AlN, H interstitial paired with a Ga-on-Al substitution, charge 0, spin 1/2, about Cs symmetry, nucleus: Al with 4 N at 1.88 to 1.90 Å, 3.97 Å from the atom with the most spin / DD-PBE0 on HSE06 geometries (remark: this charge is never the stable one; the isotropic part lacks core polarization) / isotropic component of the aluminum-27 hyperfine interaction: 26.0 MHz / ²⁷Al anisotropic hyperfine constant b (A∥ = a + 2b): 2.74 MHz
amorphous Ga₂O₃ (a-Ga₂O₃), O atom (bonded to 3 Ga; 3.18 Å from the defect) at interstitial H (charge -1; as a hydroxyl; nearest metals Ga at 2.5 Å, Ga at 2.5 Å, Ga at 2.7 Å, Ga at 3.2 Å and Ga at 3.2 Å) / DFT (r2SCAN) (remark: not checked against measurements; a learned potential made the glass; metals trap two of the electrons; without the cell's charged background, about 0.2 eV higher per unit of positive charge; with the core hole its sign may differ) / O 1s XPS binding energy shift (initial-state approximation) referenced to the mean of all O sites in the defect-free film: -0.29 eV / defect-induced initial-state shift in the O 1s binding energy of the same atom: -0.07 eV
the gas-phase ion-pair formation e⁻ + Te(NMe2)2 → Te(NMe2)⁻ + NMe2⁺ (rearranged) + e⁻ / PBE0-D3(BJ)//ωB97X-D3(BJ) (remark: not checked against measurements) / thermodynamic threshold (T = 0 K): 6.00 eV
GaN, Sc-on-Ga substitution paired with an As-on-N substitution, +2 charge state, spin-1, near-Cs symmetry / r2SCAN on HSE06 geometries / total spin-up minus spin-down population of the As atoms: 0.69 electrons / total spin-up minus spin-down population of the Ga atoms: 0.17 electrons / total spin-up minus spin-down population of the N atoms: 1.14 electrons / total spin-up minus spin-down population of the Sc atoms: 0.00 electrons
tetragonal TiSrO₃ [I4/mcm], F-on-O substitution paired with an Al-on-Ti substitution, charge +1, spin 1/2, on the O site with 4 Sr and 2 Ti at a mean 2.49 Å, about C1 symmetry, nucleus: O with 2 Ti at 1.93 to 1.99 Å and 2 Sr at 2.65 to 2.66 Å, 2.83 Å from the atom with the most spin / hybrid DFT (HSE06) (remark: some of the distortion may be the host's own) / smallest-magnitude principal value of the ¹⁷O hyperfine tensor: -0.44 MHz / ¹⁷O principal hyperfine coupling constant (middle by magnitude): -0.45 MHz / principal component of A(¹⁷O) with the largest absolute value: -15.7 MHz / core-polarization contribution to the ¹⁷O isotropic hyperfine coupling constant: 4.36 MHz
CH₃OH* → CH₃* + OH* step on acac-precovered Mo(321) (1.8 acac nm⁻²), 1.67 nm² cell, acac: acetylacetonate / harmonic transition-state theory on optB88-vdW//rev-vdW-DF2 (remark: the same calculation in rev-vdW-DF2 missed its lab check on clean surfaces' barriers; the layer has a lower arrangement that the search missed; the program warned about an electronic state; any barrier to entering the layer is left out) / log10 γ (reaction probability per gas-phase collision with the surface, no blocking by the layer, 300 °C): -0.1
SiC (4H polytype, (0001) surface, each top Si singly H-terminated), etch step (*C)3Si• + BCl3(g) → (*C)3SiCl + BCl2(g) (the dangling bond taking Cl from BCl3), in-plane cell area of 0.98 nm² / HSE06-D3(BJ)//r2SCAN+rVV10 (remark: this method missed its lab check on barriers; on the hexagonally stacked one of this polytype's two terraces; semilocal DFT tends to lower or remove radicals' barriers) / intrinsic activation barrier (referenced to the adsorbed reactants): 0.58 eV / transition-state energy relative to the separated reactants: 0.18 eV / energy barrier for the back reaction from the adsorbed product complex: 0.35 eV / effective activation energy E_a,eff (largest rise from any state to any subsequent state, desorption included): 0.58 eV
reaction Ir(EtCp)(CO)2* → Ir(CO)2* + (EtCp)* on Ir(111) / harmonic transition-state theory on rev-vdW-DF2 (remark: this method missed its lab check on barriers; an adsorbate's ring lies on the surface, and has nearly left its metal) / log10 of the rate constant of the forward reaction in s⁻¹ at 200 °C: 9.1 / log10 of the rate constant of the forward reaction in s⁻¹ at 300 °C: 9.9 / log10 of the rate constant of the forward reaction in s⁻¹ at 400 °C: 10.4
Y,F-codoped polar orthorhombic Hf₀.₅Zr₀.₅O₂ (Pca2₁) with Y on 3.12% of cation sites and F on 1.56% of anion sites, stress-free, single Zr₁₆Hf₁₅YO₆₃F special quasirandom structure, collective polarization reversal through the Pbcm intermediate with oxygen crossing the cation planes / DFT-PBEsol (remark: the same calculation in r2SCAN+rVV10 missed its lab check; real films switch at far lower fields) / forward intrinsic coercive field (maximum-slope estimate from the switching path): 15.8 MV/cm / homogeneous-switching coercive field from the path's steepest slope, backward: 15.8 MV/cm
a-SiO₂ terminated by OH at an areal density of 4.1 nm⁻², band of the bend of OH bonded to Si (one mode per cell) at the reacting site after the step O-H* + O-Si(nPr)Cl2* → (O)2Si(nPr)Cl* + HCl (earlier: Si(nPr)Cl3 binds at O-H and loses Cl as HCl), simulation cell of 1.5 nm² / r2SCAN+rVV10 (remark: such values missed their lab check in r2SCAN+rVV10; one small patch, and a learned potential made the glass; the product may have lower forms) / wave number (harmonic): 883 cm^-1
aniline adsorbed on bare α-Al2O3(1-102), molecular adsorption, coverage 0.82 nm⁻² / HSE06-D3//r2SCAN+rVV10 / energy of adsorption, negative when adsorption is favorable: -2.09 eV
aqueous reaction HF + H16GeOSi9 (SMILES [OH][Ge]12[SiH2][SiH]3[SiH2][SiH]([SiH2][SiH]([SiH2]3)[SiH2]1)[SiH2]2) → H17FGeOSi9 (SMILES [OH][Ge]1([F])[SiH2][SiH]2[SiH2][SiH]([SiH3])[SiH2][SiH]([SiH2]2)[SiH2]1), undissociated solutes at 1 mol L⁻¹ in pure water, no explicit solvent molecules / ωB97M-V/SMD//B3LYP-D4 (remark: checked against only a few measurements; the continuum hydrates HF too weakly) / change in Gibbs energy on reaction at 25 °C: -18.0 kJ mol⁻¹ / ΔE_rxn (electronic): -45.4 kJ mol⁻¹
the aqueous cleavage of the Sn-O bond of Sn(OH)3-OSn(OH)3 (a cluster model of SnO2) by H2PO4⁻, 3 further explicit waters, etchant at 1 mol/L, a path on which the metal first binds the new group / LC-ωPBE-D3(BJ)/SMD//B3LYP-D4 (remark: this method missed its lab check; no saddle was found, so a constrained structure stands in for it; includes the metal's uptake of water; the metal may hold too few waters; forms with a further bridge, which can be much lower, were left out) / ΔG_TS2 relative to the free reactants (Sn-O breaking, T = 25 °C): -84.5 kJ mol⁻¹
Ge, Ga–vacancy pair, at the measured lattice, charge -2, spin 1/2, about Cs symmetry, nucleus: Ge with 4 Ge at 2.45 to 2.52 Å, 2.52 Å from the atom with the most spin, mean of 2 alike / hybrid DFT (HSE06) (remark: probably depends on the cell's size; sensitive to the k-mesh; rough, as it's sensitive to the k-mesh; the isotropic part lacks core polarization) / a_iso(⁷³Ge): -19.7 MHz / anisotropic ⁷³Ge hyperfine coupling constant b (A∥ = a + 2b): -3.44 MHz
P-dimer-terminated InP(100)-(2×2) with one H per dimer, etch step *PH + HCl(g) → Cl (on 2 In) + *PH-H (HCl splitting its H-Cl bond), cell area 1.39 nm² / transition-state theory on ωB97M-V//r2SCAN+rVV10 (remark: not checked against measurements) / log10 of the rate per vacant site in s⁻¹ for barrier crossing from the gas phase, 1 Torr and 25 °C: -4.4 / log10 of the rate per vacant site in s⁻¹ for barrier crossing from the gas phase, 1 Torr and 250 °C: -1.2 / log10 of the rate per vacant site in s⁻¹ for barrier crossing from the gas phase, 1 Torr and 600 °C: 0.6 / base-10 logarithm of the forward rate constant in s⁻¹ at 25 °C, with the adsorbed state as the initial state: -0.7 / base-10 logarithm of the forward rate constant in s⁻¹ at 250 °C, with the adsorbed state as the initial state: 4.9 / base-10 logarithm of the forward rate constant in s⁻¹ at 600 °C, with the adsorbed state as the initial state: 7.9
ligand-exchange intermediate for Mo(CH₂CHCH₂)₄(g) + AlH₃(g) → MoH(CH₂CHCH₂)₃(g) + AlH₂(CH₂CHCH₂)(g), singlet spin state, old bonds retained alongside the new / ωB97X-D3(BJ) / d(Al–C) for the bond formed by the reaction: 2.01 Å / Mayer bond index of the Al-C bond that the reaction creates: 0.94
ZrSi₂ [Cmcm], freestanding 0.55-nm-thick (001)-oriented thin film, conduction along [100] at 300 K, 3 atomic planes thick / PBEsol on rescaled r2SCAN geometries (remark: not checked against measurements) / Sharvin conductance per unit width with E_F shifted by -0.2 eV: 4.74 G₀/nm / Sharvin conductance per unit width with E_F shifted by -0.1 eV: 4.97 G₀/nm / Sharvin conductance per unit width with E_F shifted by +0.1 eV: 5.30 G₀/nm / Sharvin conductance per unit width with E_F shifted by +0.2 eV: 4.86 G₀/nm
Al(Me-amd)Cl adsorbed on Al/Cu-terminated θ-CuAl2(101), Me-amd: N,N'-dimethylacetamidinate / rev-vdW-DF2 / nearest-neighbour Al_ads–Cu_surf distance: 2.33 Å / nearest-neighbor distance from adsorbate Al to surface Al: 2.90 Å / nearest-neighbour N_ads–Al_surf distance: 2.07 Å / max. Al-N bond length (adsorbate): 2.05 Å / max. C-N bond length (adsorbate): 1.48 Å / Al-C bond length of the adsorbed species: 2.45 Å
amorphous In-Ga oxide (In:Ga = 2:1), O atom (neighbours Ga at 1.91 Å (which has 4 O), In at 2.11 Å (5 O), In at 2.17 Å (6 O), Ga at 2.19 Å (5 O)), defect-free, quenched sample 1, 1 eV broadening, energy scale calibrated to ZnO's measured peak / r2SCAN with a full core hole (remark: not checked against measurements; a learned potential made the glass) / O K-edge absorption cross section at the 1st of 3 peaks: 0.92 Mb / O K-edge absorption cross section at the 2nd of 3 peaks: 0.81 Mb / O K-edge NEXAFS cross section at the 3rd of 3 maxima: 0.43 Mb
the reaction Ru(C6H6)(chd)* + O* → Ru(C6H6)* + cyclo[CH(O)CH2CH2CHCHCH]* on Ru(10-15) precovered with 5.9 O per nm², 1.69 nm² cell, chd: 1,3-cyclohexadiene / RPBE//rev-vdW-DF2 (remark: the layer rearranges into a higher form than its reference, and a lower one may exist; an adsorbate's ring lies on the surface, and has nearly left its metal; the barrier may be far too high, as the path may not begin at the reactant's lowest pose; the search may have missed a lower arrangement of the layer; the barrier may be too low, as DFT didn't follow the whole path; a lower path may have been missed; DFT didn't follow the whole path) / activation energy relative to the separately adsorbed reactants: 1.79 eV
the gas-phase ligand exchange Co(acac)2 + SiH2I2 → Co(acac)I + SiH2IOC(CH3)(CHC(CH3)(O)), acac: acetylacetonate / PBE0-D3(BJ)//ωB97X-D3(BJ) (remark: not checked against measurements) / enthalpy of TS 2 of 2 at 298 K relative to the separated reactants, quartet surface: 12.0 kJ mol⁻¹
amorphous InGaZnO_x (In/Ga/Zn molar ratio 3/2/1), O atom (bonded to 1 In and 2 Ga; 3.94 Å from the defect) at an O vacancy with two H 2.1 and 4.1 Å away (charge +2; as one H on metal and a hydroxyl; the missing O was bonded to 1 In and 2 Ga; the metals nearest to the vacant site are Ga at 2.4 Å, In at 2.5 Å, Ga at 2.6 Å, In at 3.2 Å and In at 3.3 Å) / LAK on r2SCAN geometries (remark: such values missed their lab check; a learned potential made the glass) / C_Q (e²qQ/h) of ¹⁷O: 5.68 MHz
tetragonal MoSi₂(110) ∥ TiN(001) coincidence interface with Cl on an Mo site, most compressed Mo site substituted (one solute per 1.06 nm²), 6:12 commensurate cells, misorientation 1.7°, TiN strains 2.7% and -3.8% / DFT (r2SCAN) (remark: not checked against measurements; an idealized interface, with no sites tried inside the TiN) / energy change on moving the solute from a substitutional site in bulk MoSi₂ to the segregation site: -0.65 eV
fluorinated m-HfO₂(1̄11) at a coverage of 18.3 F atoms nm⁻², C atom (bonded to 3 F and C) of intact adsorbed CF3COOH, surface coverage 0.76 nm⁻² / PBEsol ΔSCF on r2SCAN+rVV10 geometries (remark: its lab check passed, but had no case like this; the surface is metastable, as it has a lower form; a bond of the surface opens) / BE(C 1s) relative to E_vac of the surface prior to adsorption (single-line experimental calibration): 298.76 eV
gaseous TeO2Br, name: bromodioxotellurium / binary-encounter-Bethe (BEB) theory on G0W0 levels//ωB97X-D3(BJ) (remark: not checked against measurements) / electron impact energy at maximum σ_ion: 76 eV
transition state of the gas-phase reaction Hf(CH3)2Cp2 + Si(OH)3(Si(OH)3) → Hf(Si(OH)3)(CH3)Cp2 + Si(OH)3(CH3), singlet path, step 1 of 2; second reactant: a molecular model of an oxygen vacancy, which is an Si-Si bond; surface modeled: silica / ωB97X-D3(BJ) (remark: another of the model's groups binds in the highest saddle, which may lie too low) / unsigned imaginary frequency ν_i: 134 cm^-1 / r_Hf–O (extra reactant–reactant bond): 2.20 Å / Mayer bond order for the additional inter-reactant Hf-O bond: 0.41 / r_C–Si (extra reactant–reactant bond): 2.35 Å / Mayer bond order for the additional inter-reactant C-Si bond: 0.45 / Σq_Hirshfeld (atoms of reactant 1): 0.06 e
free-standing (1̄11) slab of monoclinic (P21/c) HfO₂ with 6 cation layers, with 2 H2O taken up on each face, doped with 1 Si for Hf per 44 Å² cell, dopants in the second cation layer / r2SCAN on r2SCAN+rVV10 geometries (remark: the same calculation in r2SCAN+rVV10 missed its lab check) / E_seg (vs. middle of the slab, negative = favorable): -0.331 eV per Si
the reaction Ni(PF3)2* → Ni(PF3)* + PF3* on Al-terminated NiAl(100) / RPBE//rev-vdW-DF2 (remark: this method puts whole depositions too far uphill) / ΔE of reaction with adsorbates at infinite separation: -1.04 eV
quartz-type GeO₂, vacancy on the Ge sublattice paired with a F-on-O substitution, charge 0, spin 1/2, about C1 symmetry, nucleus: O with 1 O at 1.45 Å and 1 Ge at 1.81 Å, part of the defect, 2.86 Å from the atom with the most spin / r2SCAN on HSE06 geometries (remark: in a test radical the isotropic part was over 25% off the all-electron value) / a_iso(¹⁷O): -10.7 MHz / uniaxial hyperfine constant b of the oxygen-17 nucleus (A∥ = a + 2b): -5.46 MHz
amorphous GaZnO_x (Ga/Zn = 1/5), H atom (neighbours Zn at 1.68 Å (which has 3 O), Zn at 1.90 Å (3 O), Zn at 2.09 Å (4 O); nearest O at 2.65 and 2.95 Å) at an O vacancy holding one H (charge +1; as H on metal; the missing O was bonded to 1 Ga and 3 Zn; nearest metals Zn at 1.7 Å, Zn at 2.1 Å, Zn at 2.2 Å, Ga at 3.0 Å and Zn at 3.4 Å) / HSE06 on r2SCAN geometries (remark: such values missed their lab check, which had only other elements; a learned potential made the glass) / ²H quadrupole coupling constant C_Q: 0.055 MHz / electric-field-gradient (EFG) asymmetry η: 0.30
bare (110)-oriented tungsten surface, C atom (bonded to 3 H and Pt; one of 2 alike) of intact adsorbed Pt(MeCp)Me3, surface coverage 0.88 nm⁻² / PBEsol ΔSCF on r2SCAN+rVV10 geometries (remark: its lab check passed, but had no case like this; partly dissociated, with a bond stretched by over 18%; at best metastable, as a reacted form is lower) / C 1s core-level binding energy relative to E_F (calibrated against one experimental peak): 283.22 eV
Ni(111) with 4.8 Br per nm² on its terrace, etch step *NiBr + *Br → NiBr2(g) (the Ni is an adatom, and takes Br from the terrace), 0.83 nm² cell / r2SCAN+rVV10 (remark: another form of the site takes a further ligand with no barrier; the open-shell product is less sure) / zero-point correction to the reaction energy to the separated products: -0.02 eV